With G0W0 with spin-orbit coupling, we obtain for the strontium cadmium sulfide SrCdS2 (R-3m, rhombohedral) a calculated bandgap of 3.53 eV.
Calculations on ordered W0.75Mo0.25Se2 (P-6m2, hexagonal) with HSE06+D3 yield a calculated bandgap of 1.17 eV.
Calculations on In4SbAs2P (P-42m, tetragonal) with HSE06 yield a calculated bandgap of 0.28 eV.
Calculations on Si5O4N4 (Pca21, orthorhombic) with HSE06 yield a calculated bandgap of 6.53 eV.